According to PET-OMat-S+D3(BJ) (machine-learned potential), AlTlCs2Cl6 in Fm-3m ((111) in-plane biaxial strain of +1.5%, no out-of-plane cell relaxation) has a strain energy per atom of 2.012 meV/atom and an average in-plane stress (σxx + σyy)/2 (tensile > 0) of 0.669 GPa.

According to PET-OMAD-S (machine-learned potential), Co2Ag2In3Sb3 in P3m1 has a cell volume per atom of 20.7 Å³/atom.

At the PBEsol level, W2S in C2/m shows a formation energy of -0.10 eV/atom.

According to PBEsol, Cr4ScC4 in I4/m (fixed YCr4C4 cell) has a N(E) within ~0.2 eV of EF of 0.855 states/eV per atom.